Calculated properties

Compound	Space group	System	Method	Formation energy [eV]
NiCo2S4	Fd-3m	neutral Ni vacancy, Ni-rich	DFT-r2SCAN	1.8
LaAlO3	I4/mcm	neutral Al vacancy, Al-rich	DFT-r2SCAN	13.0
ZrAu$_2$	I4/mmm, no. 139	$\mathrm{V_{Au}}^{0}$ center, Au-rich	DFT-r2SCAN	1.5
1T-Ta$_2$CS$_2$	-	$\mathrm{V_{S}}^{0}$ center, S-rich	r²SCAN+rVV10	2.6
Ba$_2$Sb$_3$	P2$_1$/c, no. 14	$\mathrm{V_{Sb}}^{0}$ center, site 4e at 0.41 0.71 0.67, Sb-rich	r²SCAN+rVV10	1.3
Nb$_3$B$_3$C	Cmcm, no. 63	$\mathrm{V_{C}}^{0}$ center, C-rich	DFT-r2SCAN	1.2
Ba$_2$Mn$_3$Sb$_2$O$_2$	I4/mmm, no. 139	$\mathrm{V_{O}}^{0}$ center, O-rich	DFT-r2SCAN	4.8
chalcopyrite-type ZnSnP$_2$	-	$\mathrm{V_{P}}^{0}$ center, P-rich	DFT-r2SCAN	1.9
Ho2RuB6	Pbam	neutral Ho vacancy, site 4g at 0.06 0.13 0, Ho-rich	DFT-r2SCAN	4.5
wolframite InTaO$_4$	P2/c, no. 13	$\mathrm{V_{Ta}}^{0}$ center, Ta-rich	DFT-r2SCAN	16.2
C14H28Co3N6O20P4	P-1	neutral O vacancy, site 2i at 0.09 0.19 0.85, O-rich	r²SCAN+rVV10	2.0
double perovskite Ba$_2$LuTaO$_6$	-	$\mathrm{V_{Ba}}^{0}$ center, Ba-rich	DFT-r2SCAN	9.3
sulvanite Cu$_3$VS$_4$	P$\bar{4}$3m, no. 215	$\mathrm{Vac_{V}}^{0}$ center, V-rich	DFT-r2SCAN	6.1
YZnAsO	P4/nmm, no. 129	$\mathrm{V_{O}}^{0}$ center, O-rich	DFT-r2SCAN	6.7
BaMo3Te3	P63/m	neutral Ba vacancy, Ba-rich	r²SCAN+rVV10	2.5
Y2Si3O3N4	P-421m	neutral Y vacancy, Y-rich	DFT-r2SCAN	10.7